Simulation summary

We ran RPBE at r2SCAN's lattice on C_O-Kᵢ in quartz (silicon(IV) oxide) [No. 154] (charge state +1, C1 symmetry) and found that its ⟨d(C–Si)⟩ over 2 Si neighbors of the defect C is 1.825 Å.